First-principles data

tetragonal Zn2AsI [I-42d]; r²SCAN+D3(BJ); E_f: -0.47 eV atom⁻¹
half-Heusler ScPdBi [F-43m]; hybrid DFT (HSE06) (remark: doubtful: it includes the strain energy of another functional's geometry); E_f: -1.05 eV atom⁻¹
rhombohedral GaSnO2 [R-3m]; DFT (LDA); E_f: -1.73 eV atom⁻¹
monoclinic AgHg2InSe3S [Cm]; DFT (LDA); E_f: -0.33 eV atom⁻¹
monoclinic ordered Mg0.25Cd0.75Te0.25S0.5Se0.25 [Pm]; MS1; E_f: -0.75 eV atom⁻¹
trigonal HfTaGaC [P-3m1]; PET-OMAD-S (machine-learned potential); E_f: -0.69 eV atom⁻¹
trigonal RaPbSO6 [P312]; r²SCAN+rVV10; E_f: -1.47 eV atom⁻¹
orthorhombic LaPdZn2Al [Imm2]; DFT (LDA) (remark: doubtful: it includes the strain energy of another functional's geometry); E_f: -0.53 eV atom⁻¹